DFT results

crystal & functional & remark & result \\
\hline
body-centered cubic tungsten (100)/orthorhombic AlGaN$_{2}$ (010) [wurtzite (10-10)] & r2SCAN+rVV10 & this method failed a lab check: work of separation & work of separation 3.50 J/m² \\
Sr3Si on amorphous HfO2 & r²SCAN & a learned potential made the glass; this method failed a lab check: effective work function on HfO₂ & effective work function 3.22 eV \\
B1 lithium fluoride (100)/NaCl-type lithium iodide (100), fit 2 & r2SCAN+rVV10 & - & work of separation 0.279 J/m²; shortest distance across 1.91 Å; interface dipole -1.09 eV \\
hafnium disilicide/zinc sulfide (001) metal-semiconductor junction & r2SCAN with HSE06 band edges & this method failed a lab check: a barrier's change between two contacts on one III–V crystal; this method failed a lab check: a barrier's change between two nitrides or other such compounds on Si or Ge & electron barrier 1.00 eV; hole barrier 2.36 eV \\
monolayer phosphorene on NbS2 & r2SCAN+rVV10 with HSE06 band edges & this method failed a lab check: a barrier's change between two contacts, against spectra & electron barrier 1.37 eV; hole barrier 0.150 eV \\
MoTeSe on WSeS & r2SCAN+rVV10 with HSE06 band edges & - & electron barrier from the lower sheet into the upper -0.189 eV \\
cubic rubidium selenide (110)/cubic copper tantalum sulfide (110) & r2SCAN+rVV10 & - & work of separation 1.16 J/m²; shortest distance across 2.30 Å; interface dipole -1.15 eV \\
palladium (001)/Ca-terminated calcium stannate (010) & r2SCAN+rVV10 with HSE06 band edges & - & electron barrier 1.18 eV \\